Simulation summary

Crystal	Space group	Functional	Net moment [μB per atom]
Sr16Ti15PoO48	R-3	r2SCAN meta-GGA	0.00